First-principles data

Sc impurity in the Σ5 (001) twist GB of fcc Cu (substitutional at the most open Cu site, one solute per 0.64 nm²) was studied in DFT-r2SCAN (remark: this method missed its lab check; may depend strongly on the coverage), where its E_seg relative to a substitutional site in bulk Cu (negative if bound) equals -0.70 eV.